{"formula": "GaCl3(ads) on clean Ir(111)", "case": "molecular adsorption, coverage 0.98 nm⁻²", "xc": "rev-vdW-DF2", "remark": "at best metastable, as a reacted form is lower in r2SCAN+rVV10", "shortest interfacial Ga-Ir bond, adsorbate Ga to substrate Ir [Å]": 2.42}